Computed values

Crystal, Symmetry, Case, Method, Remark, Result
θ-alumina, C2/m, "nitrogen replacing oxygen (N_O), O site surrounded by 3 Al atoms averaging 1.83 Å away, m_tot(q = +2) = 1 μB, m_tot(q = +1) = 0 μB, q = +1 not in its ground-state configuration", HSE, "such barriers missed their lab check, and real ones can be far lower", "classical electron-capture energy barrier from the crossing of the configuration-coordinate curves, initial charge +2 2.22 eV; Marcus barrier for conduction-band electron capture by the +2 charge state 1.18 eV; classical hole capture barrier at charge +1 from the configuration coordinate diagram 0.02 eV; Marcus barrier for hole capture in charge state +1 0.01 eV"
beta-silicon nitride, P6₃/m, "interstitial hydrogen next to magnesium replacing silicon (Hᵢ–Mg_Si), spin state with total moment 1 μB for defect charge -2 and 0 μB for defect charge -3", HSE, "one charge is never the lowest (negative U); it has rearranged away from the named sites; the pair isn't bound at some charges; one vibration describes it poorly; such barriers missed their lab check, and real ones can be far lower", "classical electron-capture energy barrier from the crossing of the configuration-coordinate curves, initial charge -2 0.05 eV; Marcus barrier for conduction-band electron capture by the -2 charge state 0.01 eV; Marcus barrier for hole capture in charge state -3 0.34 eV"
diamond cubic silicon, Fd3̄m, "interstitial oxygen next to substitutional nitrogen (Oᵢ–N_Si), spin state with total moment 1 μB for defect charge 0 and 0 μB for defect charge -1", HSE, "such barriers missed their lab check, and real ones can be far lower", "classical electron-capture energy barrier from the crossing of the configuration-coordinate curves, initial charge 0 0.00 eV; Marcus barrier for conduction-band electron capture by the 0 charge state 0.01 eV; Marcus barrier for hole capture in charge state -1 0.52 eV"
rutile titanium dioxide, P4₂/mnm, "nickel replacing titanium (Ni_Ti), spin state with total moment 1 μB for defect charge +1 and 0 μB for defect charge 0", HSE, "one charge is never the lowest (negative U); the spin is unsure; the same atoms are lower as another defect; depends on the cell's size; the host also self-traps holes; from an extrapolated curve; such barriers missed their lab check, and real ones can be far lower", classical hole capture barrier at charge 0 from the configuration coordinate diagram 0.13 eV; Marcus barrier for hole capture in charge state 0 0.11 eV
cubic yttrium oxide, -, "bismuth replacing yttrium (Bi_Y), at the Y site with 6 O neighbors (average distance 2.28 Å), spin moment 0 μB in the 0 charge state and 1 μB in the -1 charge state", HSE, "one charge is never the lowest (negative U); such barriers missed their lab check, and real ones can be far lower", "classical electron-capture energy barrier from the crossing of the configuration-coordinate curves, initial charge 0 0.01 eV; Marcus barrier for conduction-band electron capture by the 0 charge state 0.02 eV"
α-quartz silica, P3₂21, "interstitial fluorine (Fᵢ), N↑ − N↓ equivalent to 0 μB at q = +1 and 1 μB at q = 0, higher-lying local minimum at q = 0", r²SCAN, "the same atoms are lower as another defect; such barriers missed their lab check, and real ones can be far lower", classical hole capture barrier at charge 0 from the configuration coordinate diagram 0.49 eV
B4 zinc oxide, -, "arsenic replacing oxygen (As_O), spin state with total moment 0 μB for defect charge +3 and 1 μB for defect charge +2", r²SCAN, "it has rearranged away from the named sites; the same atoms are lower as another defect; a lower electronic state was found; one charge is never the lowest (negative U); one vibration describes it poorly; from an extrapolated curve; such barriers missed their lab check, and real ones can be far lower", "classical electron-capture energy barrier from the crossing of the configuration-coordinate curves, initial charge +3 0.23 eV; Marcus barrier for conduction-band electron capture by the +3 charge state 0.03 eV; Marcus barrier for hole capture in charge state +2 0.27 eV"
rutile tin dioxide, P4₂/mnm, "rhodium replacing tin (Rh_Sn), spin state with total moment 2 μB for defect charge +1 and 1 μB for defect charge 0", r²SCAN, "such barriers missed their lab check, and real ones can be far lower", "classical electron-capture energy barrier from the crossing of the configuration-coordinate curves, initial charge +1 0.21 eV; Marcus barrier for conduction-band electron capture by the +1 charge state 0.23 eV; classical hole capture barrier at charge 0 from the configuration coordinate diagram 0.00 eV; Marcus barrier for hole capture in charge state 0 0.00 eV"
β-silicon carbide, -, "gold replacing silicon (Au_Si), spin state with total moment 2 μB for defect charge +1 and 3 μB for defect charge 0", r²SCAN, "such barriers missed their lab check, and real ones can be far lower", "classical electron-capture energy barrier from the crossing of the configuration-coordinate curves, initial charge +1 1.28 eV; Marcus barrier for conduction-band electron capture by the +1 charge state 1.85 eV; Marcus barrier for hole capture in charge state 0 0.03 eV"
monoclinic hafnium oxide, -, "interstitial hydrogen next to the hafnium vacancy (Hᵢ–V_Hf), N↑ − N↓ equivalent to 0 μB at q = +1 and 1 μB at q = 0, higher-lying local minimum at q = +1", HISS, "may be a broken-symmetry spin state; the host also self-traps holes; from an extrapolated curve; such barriers missed their lab check, and real ones can be far lower", classical hole capture barrier at charge 0 from the configuration coordinate diagram 0.08 eV; Marcus barrier for hole capture in charge state 0 0.08 eV
zincblende gallium arsenide, F4̄3m, "arsenic vacancy next to zinc replacing gallium (V_As–Zn_Ga), N↑ − N↓ equivalent to 1 μB at q = +1 and 0 μB at q = 0, higher-lying local minimum at q = 0", HISS, "one charge is never the lowest (negative U); one vibration describes it poorly; such barriers missed their lab check, and real ones can be far lower", classical hole capture barrier at charge 0 from the configuration coordinate diagram 0.09 eV
HfZrO4, Pc, "vacancy of O next to a vacancy of Zr, on the O site with 2 Hf + 1 Zr neighbours at a mean 2.11 Å, net spin 0 μB at charge +2 and 1 μB at charge +1, in a metastable form at charge +2", DD-r2SCAN, "a lower electronic state was found; one vibration describes it poorly; the carrier changes its orbital on the way; the host also self-traps holes; such barriers missed their lab check, and real ones can be far lower", classical hole capture barrier at charge +1 from the configuration coordinate diagram 0.55 eV